Computed values

(101) surface of α-cristobalite SiO2 with 4.9 NH2 groups per nm², band of the N-H stretch of weakly hydrogen-bonded NH bonded to two Si (one mode per cell) at the reacting site after the step N-H* + SiMe3(NMe2) → N-SiMe3* + HNMe2, 1.6 nm² surface cell / r²SCAN+rVV10 (remark: such values missed their lab check in r2SCAN+rVV10; one of several forms of this termination; the product may have lower forms) / harmonic frequency ω 3402 1/cm / harmonic wavenumber after deuteration (H → D) 2487 1/cm
single N2 molecule in an interstitial position in amorphous InGaZnO4 cooled from the melt at 3 K/ps, site next to a void, relaxing at q = 0 to an N2 molecule with no N–metal bonds, Fermi level at the CBM, referenced to gas-phase N2 / DD-PBE0 (remark: a learned potential made the glass; not checked against measurements; without dispersion; one site in one model) / formation energy in charge state 0 1.11 eV
the reaction SiCl* + H* → HCl* + Si* on Ru(0001) / rev-vdW-DF2 (remark: not checked against measurements) / reaction energy relative to isolated adsorbed species, without coadsorbate interactions 1.64 eV
the reaction CHC(O)O* → CC(O)O* + H* on Mo(321) / harmonic transition-state theory on RPBE//rev-vdW-DF2 / log10 of the forward rate constant in s⁻¹ at 200 °C 9.5 / log10 of the forward rate constant in s⁻¹ at 300 °C 10.2 / log10 of the forward rate constant in s⁻¹ at 400 °C 10.7 / log10 of the reverse rate coefficient in s⁻¹ per surface site at 300 °C, for unit coverages of the reacting species 4.9
an isolated pair of neutral Na and Si atoms, lowest electronic state found, relative to the separate atoms / scalar-relativistic CCSD(T) (remark: not checked against measurements) / interaction energy ΔE_int at 2.4 Å -1.189 eV
magnesium monoxide (No. 225), Ga atom occupying a Mg lattice site (Ga_Mg), Δμi = 0 for all elements, relative to the elemental phases / rev-vdW-DF2 with HSE06 band edges (remark: not checked against measurements) / midgap formation energy 2.51 eV / equilibrium charge state for a mid-gap Fermi level 1 e
(-111) surface of monoclinic HfO2, bare at first, after ligand exchange of 5.3 O per nm² at a ratio of 2 Br per O, reaction O(surface) + Br2(g) → 2 Br(surface) + 1/2 O2(g), 1.31 nm² supercell / r²SCAN+rVV10 (remark: not checked against measurements; a rebuilt layer, which a real surface needn't reach) / coverage-averaged reaction energy, 0 → this coverage 0.47 eV
AlMe3/Si(100)-(2×1):Br with one Br on each dimer atom, coverage 0.85 per nm², reacted: split into AlC2H6Br (with Br from the surface, unbound) and CH3 (on Si), 1 Al-C bond opened / ωB97M-V//r²SCAN+rVV10 (remark: not checked against measurements; counts from the monomer, though the vapour can be largely dimers; other products may be lower) / E_ads for reactive adsorption from the gas phase (negative if exothermic) -1.52 eV
Pca2_1 Hf0.5Zr0.5O2 (100) slab in vacuum (6 cation layers), polar axis c, Hf and Zr in alternate planes, 1×2 cell, bare, doped with 1 Ti for Hf per 51 Å² cell, dopants in the outermost cation layer at the face with the lower vacuum level before doping / one-shot HSE06 on r²SCAN+rVV10 orbitals and geometries (remark: not checked against measurements) / energy of solution of rutile TiO2 with formation of monoclinic HfO2 -0.717 eV per Ti